DFT results

LDA predicts that the (001) surface of Ta2NbSi6 [C222] (19.7 Å film) (remark: doubtful: it includes the strain energy of another functional's geometry) has an E_surf of 2.7 J/m².

PET-OMat-S (machine-learned potential) predicts that the (001) surface of Fe [Fm-3m] (15.4 Å film) has an E_surf of 2.6 J/m². Measurements on Fe (Im-3m) find a mean surface energy of 2 J/m² (rounded value).

PBE predicts that the (110) surface plane of CsCl-type YAu (10.2 Å thin film) has an E_surf of 0.9 J/m².

PBEsol gives the (11-20) surface of MgSiAs2 [P3m1] (6.0 Å film) an E_surf of 0.4 J/m².

MACE-MPA-0 (machine-learned potential) gives the (010) surface plane of monoclinic CuTe₂Br [P2₁/c] (7.2 Å thin film) an E_surf of 0.2 J/m².

PBEsol predicts that the (11-20) surface of HgCdSTe [R3m] (4.4 Å film) has an E_surf of 0.2 J/m².

PBE gives the (010) surface of LaLuO3 [P21/m] (5.6 Å film) an E_surf of 1.1 J/m².

PBE gives the (11-20) surface of PbSnSSe [R3m] (4.3 Å film) an E_surf of 0.1 J/m².

PBE predicts that the (010) surface plane of monoclinic In₂AlPAs₂ [Cm] (6.2 Å thin film) has an E_surf of 0.6 J/m².

PBE predicts that the (110) surface of CoMn [Pm-3m] (4.0 Å film) (remark: doubtful: it includes the strain energy of another functional's geometry) has an E_surf of 2.7 J/m².

r2SCAN gives the (010) surface plane of pyrite palladium diselenide (12.5 Å thin film) (remark: doubtful: it includes the strain energy of another functional's geometry) an E_surf of 0.1 J/m².

WC gives the (100) surface plane of orthorhombic MnVO₄ [Pmn2₁] (7.2 Å thin film) (remark: doubtful: it includes the strain energy of another functional's geometry) an E_surf of 1.1 J/m².

MEAM (force field) gives the (100) surface plane of D022-ordered CrNi₃ (3.5 Å thin film) (remark: not the ground state) an E_surf of 1.9 J/m².

r²SCAN+rVV10 gives the (001) surface plane of rock salt magnesium sulfide [Fm3̄m] (13.1 Å thin film) (remark: doubtful: it includes the strain energy of another functional's geometry) an E_surf of 0.6 J/m².

SCC-DFTB (tight binding) predicts that the (110) surface plane of silver (Ag) (8.6 Å thin film) has an E_surf of 1.2 J/m². In experiments on Ag (Fm-3m), the mean surface energy is 1.12 J/m² (solid at melting point).

PBE predicts that the (0001) surface plane of corundum-type indium(III) oxide (12.3 Å thin film) has an E_surf of 1.0 J/m².